Task: estimate the DFT (PBEsol) result for CrCu5 in Cmmm, #65 (lattice parameters set to CrRh5 values).
Answer: density of states within about 0.2 eV of the Fermi level 0.507 states/eV per atom, spin polarisation near the Fermi level 1.45 % and largest spin moment on one atom 3.389 μB

Q: What does HSE06 hybrid DFT give for MgPb3Sn2S6 in P3m1, #156?
A: The calculated band gap is 0.32 eV.

Task: estimate the rev-vdW-DF2 result for YLuHgO2 in I4mm (remark: doubtful: it includes the strain energy of another functional's geometry).
Answer: formation energy -2.67 eV/atom

Q: What does HSE06 hybrid DFT give for ZrAuGe2 in P4/nmm, #129 (remark: doubtful: the k-mesh, or the interpolation on it, may be too coarse)?
A: The density of states within about 0.2 eV of the Fermi level is 0.415 states/eV per atom.

Q: What does DFT-LDA give for TiPdGe in F-43m?
A: The bulk modulus is 162 GPa.

Q: What does PET-OMAD-S (machine-learned potential) give for Mg3BeSe4 in P-43m, #215?
A: The shear modulus (Hill average) is 20.54 GPa, the Young's modulus (Hill average) is 54.44 GPa, the highest zone-centre vibration of the computed cell is 437.3 cm⁻¹, the energy of mixing from MgSe and BeSe in the F-43m structure is 38.39 meV/atom, the Poisson's ratio (Hill average) is 0.325 and the longitudinal speed of sound in a polycrystal is 4.753 km/s.

Q: What does r2SCAN meta-GGA give for Hf3Sc3Ru4Ga2 in I4/mmm?
A: The volume is 17.2 Å³/atom.

Experimentally, MoPbO4 (wulfenite, I41/a) has a formation enthalpy of -1051.9 kJ/mol (298.15 K).
Q: What does DFT-LDA give for MoPbO4 in P2_13, #198 (remark: doubtful: it includes the strain energy of another functional's geometry)?
A: The formation energy is -2.04 eV/atom.

Q: What does LAK give for VTaCN in P-6m2, #187?
A: The volume is 11.9 Å³/atom.

Task: estimate the PET-OMat-S (machine-learned potential) result for Na2SrPbCl6 in R3, #146.
Answer: volume 29.8 Å³/atom

Q: What does AM05 give for Ga2AlAs3 in P6_3mc, #186?
A: The volume is 22.9 Å³/atom.

Task: estimate the vdW-DF2 result for Mg2RuIn in P6_3/mmc, #194.
Answer: formation energy -0.10 eV/atom